First-principles data

At the DFT-PBEsol level, Ge2HfSi3N8 (space group Pm) shows an average nearest-neighbor distance around Si (CN = 4) of 1.781 angstrom and an average nearest-neighbor distance around Hf (CN = 4) of 1.996 angstrom.

At the DFT (r2SCAN) level, SiC$_3$ (space group Cm) shows an average nearest-neighbor distance around Si (CN = 4) of 1.818 angstrom and an average nearest-neighbor distance around C (CN = 4) of 1.731 angstrom.

According to DFT (LDA), Ge$_3$SiC (space group Cm) has an average nearest-neighbor distance around Si (CN = 4) of 2.248 angstrom and an average nearest-neighbor distance around C (CN = 4) of 2.025 angstrom.

At the DFT-PBE level, Sn$_3$GeSi$_2$N$_8$ (space group Pm) shows an average nearest-neighbor distance around Si (CN = 4) of 1.800 angstrom.

At the DFT-PBE level, the tin lead silicide Sn$_2$PbSi$_5$ (space group Pm) shows an average nearest-neighbor distance around Si (CN = 4) of 2.559 angstrom and an average nearest-neighbor distance around Pb (CN = 4) of 2.663 angstrom.

At the DFT (r2SCAN) level, SnSiGe$_4$C$_6$ (space group Cm) shows an average nearest-neighbor distance around Si (CN = 4) of 1.939 angstrom and an average nearest-neighbor distance around Ge (CN = 4) of 1.993 angstrom.

At the DFT-PBE level, Si$_2$GeP$_4$ (space group P2$_1$/m) shows an average nearest-neighbor distance around Si (CN = 4) of 2.274 angstrom and an average nearest-neighbor distance around Ge (CN = 4) of 2.369 angstrom.

At the DFT-PBE level, Ga$_4$Al$_4$Si$_3$GeO$_{20}$ (space group P1) shows an average nearest-neighbor distance around Si (CN = 4) of 1.652 angstrom.